Calculated properties

SG4 predicts that CaZnAs(110) in No. 12 (t_film = 11.6 Å) has a VBM depth below vacuum of 3.0 eV.
r2SCAN gives chalcopyrite ZnGeN2(110) (t_film = 9.6 Å) a VBM depth below vacuum of 6.0 eV.
r2SCAN predicts that RbK2I3(100) in No. 71 (t_film = 10.0 Å) has a VBM depth below vacuum of 5.6 eV.
PBEsol gives Ga2PSb(110) in No. 122 (t_film = 8.2 Å) a VBM depth below vacuum of 4.9 eV.
r2SCAN predicts that monoclinic Ba2BiSbO6(010) (t_film = 12.0 Å) has a VBM depth below vacuum of 5.2 eV.
sX-LDA predicts that the (100) surface of Cd2HgS2Te in I-4m2 (10.8 Å film) has a VBM depth below vacuum of 5.8 eV.
rVV10 gives a two-dimensional (2D) nanosheet of TiSnPtS6 in No. 146 (2-layer-thick film) (remark: doubtful) a VBM depth below vacuum of 6.5 eV.
HSE06 predicts that Na3CoO2(100) in No. 136 (t_film = 4.6 Å) has a VBM depth below vacuum of 3.2 eV.
PBEsol gives Hg2SeTe(110) in No. 31 (t_film = 4.0 Å) a VBM depth below vacuum of 5.4 eV.
LDA predicts that RbScTe2(11-20) in No. 166 (t_film = 10.6 Å) has a VBM depth below vacuum of 4.3 eV.
sX-LDA gives Pb2SnS3(010) in No. 44 (t_film = 8.8 Å) a VBM depth below vacuum of 4.1 eV.
HISS predicts that LiO(001) in No. 62 (t_film = 15.4 Å) has a VBM depth below vacuum of 5.7 eV.